Computed values

At the DD-r2SCAN level, a Zn–N defect pair (Zn(In)–N(O)) in bixbyite indium oxide (minimum-energy configuration at every charge state) (remark: not checked against measurements) shows a relaxation volume in charge state +4 with the Fermi level at the valence band maximum of 15.6 Å³, a trace of the relaxation volume tensor for q = +4, E_F at the CBM of 38.3 Å³, a biaxial strain coefficient of the defect formation energy ((001) plane, tensile positive), lowest value over all orientations, charge state +4, Fermi energy at the valence-band edge of -198 meV/%, a maximum dE_f/dε over defect orientations for biaxial tensile strain in the (001) plane, q = +4, E_F at the VBM of -141 meV/%, a strain derivative of the defect formation energy for uniaxial stress along [110] (tensile strain positive), charge state +4, E_F at the VBM, minimum over defect orientations of -90 meV/% and a maximum strain derivative of the defect formation energy over orientations, uniaxial tension along [110], charge state +4, Fermi level at the VBM of -22 meV/%.
According to HSE06, a substitutional Ti impurity at the Zn site in zincblende zinc sulfide (F-43m, #216) (minimum-energy configuration at every charge state) (remark: not checked against measurements) has a relaxation volume in charge state +1 with the Fermi level at the valence band maximum of 8.3 Å³, a trace of the relaxation volume tensor for q = +1, E_F at the CBM of 18.4 Å³, a biaxial strain coefficient of the defect formation energy ((001) plane, tensile positive), lowest value over all orientations, charge state +1, Fermi energy at the valence-band edge of -38 meV/%, a maximum dE_f/dε over defect orientations for biaxial tensile strain in the (001) plane, q = +1, E_F at the VBM of -19 meV/%, a strain derivative of the defect formation energy for uniaxial stress along [110] (tensile strain positive), charge state +1, E_F at the VBM, minimum over defect orientations of -19 meV/% and a maximum strain derivative of the defect formation energy over orientations, uniaxial tension along [110], charge state +1, Fermi level at the VBM of -10 meV/%.
According to HSE06, a H–Mg defect pair (H(i)–Mg(Sc)) in C-type scandium oxide (minimum-energy configuration at every charge state) (remark: not checked against measurements) has a V_rel (q = 0) of 0.0 Å³, a lower bound over defect orientations of the formation energy change per unit tensile biaxial strain in the (001) plane, defect charge 0 of -30 meV/%, a (dE_f/dε_∥)_max over orientations, (001) biaxial strain, tension positive, q = 0 of 45 meV/%, a strain derivative of the defect formation energy for uniaxial stress along [110] (tensile strain positive), charge state 0, minimum over defect orientations of -17 meV/% and a rate of change of the formation energy with uniaxial-stress tensile strain along [110], q = 0, highest value over orientations of 36 meV/%.
According to PBEsol, interstitial Ar in zinc-blende GaP (F-43m) (in the lowest form on its migration path) (remark: not checked against measurements) has a V_rel (q = 0) of 26.6 Å³.